Simulation summary

ScBiO3(001) slab (space group P21/c), 15.0 Å thick film by HSE06 hybrid DFT → mean distance to the nearest neighbour 2.074 Å, distance between the film's outermost nuclei 13.71 Å, shortest distance between two atoms 1.970 Å
Au3Ag4In2(100) slab (space group C2/m), 8.8 Å thick film by HSE06 hybrid DFT → computed band gap 0.0 eV
K2TlAsCl6 (space group R3), Tl_i[0], 30 atoms per supercell, pure elements as reference by DFT (PBEsol) → formation energy 1.3 eV
LiNbO3-type ZnSnO3 (space group R3c) by DD-r2SCANH → computed widest gap near the Fermi level 4.129 eV, computed gap between filled and empty levels 4.129 eV [experimental value: band gap 3.4 eV]